* GST124 (GeSb2Te4), sheet: DFT (PBEsol) (remark: doubtful) ionization potential (IP) 4.5 eV
* ilmenite-type LiTaO3 [R-3], (11-20) surface, 5.3 Å film: AM05 ionization potential (IP) 7.0 eV
* α-cristobalite silica [P4_12_12], (001) face, 8.9 Å thick film: r2SCAN+D4 ionization potential (IP) 8.5 eV; vs measured: SiO2 (amorphous): ionisation energy = 9.4 eV
* scandium nitride (ScN), (001) film, thickness ≈ 11 Å, In substituted for the outermost Sc: DFT-LDA ionization potential (IP) 4.5 eV
* WSeTe [P63mc], sheet, 1 layer: rVV10 (remark: doubtful) ionization potential (IP) 4.7 eV
* monoclinic ordered In0.5Ga0.5Se [Pm], sheet, 1 layer thick: HSE06@PBE ionization potential (IP) 6.3 eV
* ordered Hf0.5Zr0.5S2, neutral hafnium on the zirconium site in a sheet, 36-atom supercell: HSE06 hybrid DFT ionization potential (IP) 7.0 eV
* hexagonal NaSnP [P6_3mc], (11-20) face, 3.9 Å thick film: DFT (PBE) ionization potential (IP) 3.9 eV
* scandium aluminate perovskite, (001) face, 9.9 Å thick film: DFT-LDA ionization potential (IP) 6.6 eV
* Hf2ZrS4Te2, neutral hafnium monovacancy in a sheet, 36-atom supercell: HSE06@PBE ionization potential (IP) 6.2 eV
* GaAlAs2 [Cm], (010) surface, 8.0 Å film: HSE06@PBE ionization potential (IP) 5.7 eV
* rhombohedral SnSb2Te4 [R-3m], sheet, 1 layer thick: HSEsol ionization potential (IP) 5.2 eV
* rhombohedral ordered YGa0.5In0.5N2 [R-3m], (11-20) face, 5.0 Å thick film: HSEsol ionization potential (IP) 3.8 eV
* trigonal In3Al3SbP2As3 [P31m], (10-10) face, 6.2 Å thick film: DFT (PBE) ionization potential (IP) 5.2 eV
* SiSeS, sheet: r2SCAN meta-GGA ionization potential (IP) 6.5 eV
* NaLiY2Se4 [C2/m], (010) surface, 4.1 Å film: DFT (PBEsol) ionization potential (IP) 5.5 eV
* orthorhombic ordered Ga0.6Al0.4As [Imm2], (100) face, 4.1 Å thick film: DFT-LDA ionization potential (IP) 5.5 eV
* aluminum oxide (Al2O3), (100) film, thickness ≈ 12 Å, Ga substituted for the outermost Al: DFT (PBE) ionization potential (IP) 7.2 eV
* ScInO3 [R3c], (11-20) surface, 5.4 Å film: DFT (PBEsol) ionization potential (IP) 6.6 eV
* rhombohedral thallium arsenic selenide (Tl3AsSe3) [R3m], (11-20) face, 4.9 Å thick film: HSE06@PBE ionization potential (IP) 4.9 eV
* rhombohedral sodium niobate (NaNbO3) [R3c], (11-20) face, 8.2 Å thick film: DFT-LDA ionization potential (IP) 7.0 eV
* rhombohedral ordered PbSe0.5Te0.5 [R-3m], (11-20) face, 8.9 Å thick film: r2SCAN meta-GGA ionization potential (IP) 4.9 eV
* AlSc4N5 [I4/m], (100) surface, 13.9 Å film: DFT (PBEsol) ionization potential (IP) 3.7 eV
* monoclinic ordered Ge0.5Si0.5O2 [P2_1/c], (010) face, 10.9 Å thick film: HSE06@PBE ionization potential (IP) 9.8 eV